First-principles data

Calculations on Y-substituted wurtzite GaN (25% cation-site substitution) (stress-free, single Ga$_{36}$Y$_{12}$N$_{48}$ special quasirandom structure, lowest-barrier path found without constraints for polarization reversal in 48 formula units) with r2SCAN (remark: not checked against measurements) yield a switching barrier of 80.4 meV per formula unit. With r2SCAN, we obtain for Re$_{\mathrm{Ge}}$ in diamond-cubic germanium (Fd$\bar{3}$m, #227) a distance from the Re atom to its nearest neighbour, Ge (charge -1) of 2.39 Å and a displacement of the Re atom from the lattice site (charge -1) of 0.02 Å. Calculations on removal of one neutral bromine atom from gaseous CFBr$_2$⁻ to leave CFBr⁻ with ωB97M-V//ωB97X-D3(BJ) (remark: not checked against measurements) yield a dissociation energy at 0 K of 2.88 eV. With RPBE//rev-vdW-DF2, we obtain for Al(CH$_3$)$_3$F on the (110) surface of molybdenum (remark: the same calculation in rev-vdW-DF2 missed its lab check; some starts fell apart, so it may be short-lived) a formation energy (against Al(s), CH4(g), HF(g) and H2(g)) of 0.58 eV. With DLPNO-CCSD(T)/CBS//B3LYP-D4 plus ωB97M-V/SMD solvation, we obtain for the formation of P(O)(OH)$_2$(OSiH(NH$_2$)$_2$) and SiH$_3$(NH$_2$) from SiH(NH$_2$)$_2$(NHSiH$_3$) and H$_3$PO$_4$ in water (solutes in molecular (undissociated) form, 1 M in pure water, implicit solvation only) (remark: checked against only a few measurements) a Gibbs energy of reaction at 25 °C of -58.7 kJ/mol. Calculations on c-Ge (Fd-3m) at a substitutional Al doping level of 2.0×10²⁰ cm⁻³ (atomic fraction 0.463%) (neutral dopants in a periodic supercell, undoped r2SCAN lattice parameters, without SOC, CBM taken at L) with r2SCAN (remark: not checked against measurements) yield a Fermi level below the valence band edge (undoped host with as many holes in jellium) of 0.153 eV. With DD-r²SCAN, we obtain for the (v$_{\mathrm{O}}$ + Cl$_{\mathrm{O}}$) complex in monoclinic zirconium(IV) oxide (most stable geometry for each charge state) (remark: the supercell may bias an open shell's anisotropy; not checked against measurements) a slope of the formation energy with tensile biaxial strain in the (001) plane (charge +2, Fermi level at the valence band top) of -153 meV/% and a slope of the formation energy with tensile strain under uniaxial stress along [100] (charge +2, Fermi level at the valence band top) of 46 meV/%. Calculations on an In atom (bonded to 5 O at 2.05 to 2.24 Å) (the higher in coupling of 2 such) in underdense amorphous InGaZnO$_4$ of density 4.75 g/cm³ (quenched structure 3, no defects) with HSE06 on r²SCAN geometries (remark: such values missed their lab check, which had only other elements; a learned potential made the glass) yield a quadrupole coupling C_Q of ¹¹⁵In of 153 MHz.